DFT results

crystal; symmetry; method; Wulff-shape surface energy Σγ_hkl A_hkl/ΣA_hkl [J/m^2]; dominant facet family's share of the equilibrium crystal shape (ECS) area [%]; flatness of the Wulff construction; elongation of the equilibrium crystal habit; sphericity (Wulff construction); formation energy E_f of 5 nm NPs [eV/atom]
BaNiC2; P4/nmm; r2SCAN meta-GGA; 0.57; 73; 1; 1.9; 0.82; -0.017